Computed values

When a 6-atom Nb cluster on hydroxylated α-Al2O3(0001), with 15.3 bridging OH per nm² (lowest form found, unreacted with the surface) is calculated with rev-vdW-DF2 (remark: the same calculation in r2SCAN+rVV10 missed its lab check; may include a change of the surface itself; rests on an intact structure that is metastable against reacting with the surface), the average adatom–adatom binding energy per atom of the cluster, isolated-adatom reference (positive = attractive) is 3.40 eV, the energy to remove one atom from the cluster as an isolated adatom is 4.16 eV, the energy per atom above the bulk-metal reference is 2.46 eV, the dissociation energy into adsorbed 4-atom and 2-atom clusters is 4.84 eV and the dissociation energy into adsorbed 3-atom and 3-atom clusters is 5.66 eV.